Calculations on CrCo5Ga4 (P4/mmm) with DFT-PBEsol yield an energy of formation of -0.24 eV per atom.
Calculations on NaLi2Rh3S6 (R-3) with DFT-r2SCAN yield an energy of formation of -0.97 eV per atom.